ordered Ge1.5Si1.5N4 (space group R3, No. 146), neutral hydrogen interstitial (H_{i}), 28-atom host supercell, chemical potentials taken from the elemental phases | LAK (remark: doubtful: it includes the strain energy of another functional's geometry) | formation energy E_f 3.37 eV